Simulation summary

Cu2Hf in #191 by DFT (PBEsol) -> lowest optical-branch frequency at the BZ center (negative for an imaginary mode) 115.6 1/cm
GaMn2AgSe4 in #121 by AM05 (remark: not the ground state) -> magnetic moment 1.25 μB per atom
In2WAsO8 in #65 by MS1 -> E_form -1.62 eV/atom
ScPOTeSe2 in #1, lattice fixed to that of AlPOTeSe2 by DFT (PBEsol) (remark: doubtful) -> mean clamped-ion dielectric constant 9.061, orientationally averaged refractive index in the long-wavelength limit 3.010